{"compound": "W on the Si site at the (101) twin boundary in MnP-type NiSi", "system": "lowest-energy site, one solute atom per 1.01 nm²", "method": "DFT-r2SCAN", "r_min(W–Ni) measured from the solute [Å]": 2.40, "r_min(W–Si) measured from the solute [Å]": 2.76, "Bader partial charge of the W impurity atom [e]": 0.87, "Voronoi cell volume of the W solute [Å3]": 14.5}